We ran DFT (r2SCAN) on La<sub>4</sub>Mg<sub>3</sub>Al (#166) and found that its elastic shear modulus is 23 GPa and its Young's modulus is 57 GPa. When chalcopyrite AgGaS2 (I-42d) is calculated with r2SCAN+rVV10, the elastic shear modulus is 18 GPa and the Young's modulus is 51 GPa. In experiments on it, the shear modulus is 19 GPa and the Young's modulus is 52 GPa. When Zr2TcAl (Fm-3m) is calculated with DFT (r2SCAN), the elastic shear modulus is 52 GPa and the Young's modulus is 139 GPa. We ran DFT (r2SCAN) on sigma-phase Ta<sub>2</sub>Al and found that its elastic shear modulus is 107 GPa and its Young's modulus is 270 GPa. When Mg<sub>3</sub>Ta<sub>2</sub>Al<sub>18</sub> (#227) is calculated with DFT (r2SCAN), the elastic shear modulus is 62 GPa and the Young's modulus is 153 GPa. We ran r2SCAN+U on ZrW<sub>7</sub>Si<sub>16</sub>O<sub>48</sub> (#5) and found that its elastic shear modulus is 39 GPa and its Young's modulus is 104 GPa. When HfIr<sub>2</sub> (#65) is calculated with DFT-PBEsol, the elastic shear modulus is 133 GPa and the Young's modulus is 342 GPa. We ran DFT-PBEsol on BaLa<sub>2</sub>Ru (#59) and found that its elastic shear modulus is 14 GPa and its Young's modulus is 35 GPa. We ran DFT (r2SCAN) on Zr2O (Pbcn) and found that its elastic shear modulus is 97 GPa and its Young's modulus is 244 GPa. When Rb<sub>3</sub>I<sub>2</sub>Br (#71) is calculated with r2SCAN+rVV10, the elastic shear modulus is 6 GPa and the Young's modulus is 17 GPa. We ran r2SCAN+rVV10 on Tm<sub>3</sub>O<sub>4</sub>Cl (#63) and found that its elastic shear modulus is 36 GPa and its Young's modulus is 97 GPa. We ran r2SCAN+rVV10 on GaGeS (#164) and found that its elastic shear modulus is 27 GPa and its Young's modulus is 66 GPa. We ran DFT-PBEsol on Sc<sub>2</sub>Co<sub>3</sub>Ge<sub>5</sub> (#36) and found that its elastic shear modulus is 64 GPa and its Young's modulus is 168 GPa. We ran DFT (r2SCAN) on Ta<sub>3</sub>Mo<sub>2</sub> (#166) and found that its elastic shear modulus is 79 GPa and its Young's modulus is 212 GPa. We ran r2SCAN+rVV10 on pyrochlore Tl<sub>2</sub>Pt<sub>2</sub>O<sub>7</sub> and found that its elastic shear modulus is 94 GPa and its Young's modulus is 245 GPa. When Y<sub>2</sub>HfS<sub>5</sub> (#62) is calculated with r2SCAN+rVV10, the elastic shear modulus is 52 GPa and the Young's modulus is 131 GPa.